DFT results

Crystal, Symmetry, System, Method, Remark, Isotropic ²⁹Si hyperfine coupling a [MHz], Axial ²⁹Si hyperfine coupling b (A∥ = a + 2b) [MHz]
4H-silicon carbide, -, "aluminum-oxygen pair (Al_Si–O_C), 4H polytype, charge 0, spin 1/2, on the hexagonal site of C and the quasi-cubic site of Si, about C1 symmetry, nucleus: Si with 4 C at 1.87 to 1.89 Å, 2.9 Å from the atom with the most spin, the 2nd highest in isotropic coupling's size of 3 such", PBEsol on HSE06 geometries, the isotropic part lacks core polarization, -26.0, -1.57
silicon, -, "gold-bismuth pair (Au_Si–Bi_Si), charge -1, spin 1/2, about C1 symmetry, nucleus: Si with 4 Si at 2.32 to 2.36 Å, 6.08 Å from the atom with the most spin", DD-PBE0 on HSE06 geometries, the isotropic part lacks core polarization, -19.9, -2.81
hafnon (hafnium orthosilicate), -, "aluminum-titanium pair (Al_Si–Ti_Hf), charge 0, spin 1/2, about Cs symmetry, nucleus: Si with 4 O at 1.63 Å, 3.19 Å from the atom with the most spin", HSE06, the isotropic part lacks core polarization, 2.09, -0.35
low quartz (silicon dioxide), -, "boron-hafnium pair (B_Si–Hf_Si), charge 0, spin 1/2, about C1 symmetry, nucleus: Si with 4 O at 1.61 to 1.63 Å, 3.89 Å from the atom with the most spin", HSE06, the isotropic part lacks core polarization, 1.41, -0.16
beta-silicon nitride, "P63/m, #176", "osmium substitutional on silicon (Os_Si), charge +1, spin 1/2, about Cs symmetry, nucleus: Si with 4 N at 1.71 to 1.73 Å, 3.02 Å from the atom with the most spin, mean of 2 alike", DD-PBE0 on HSE06 geometries, the isotropic part lacks core polarization, 4.40, -0.60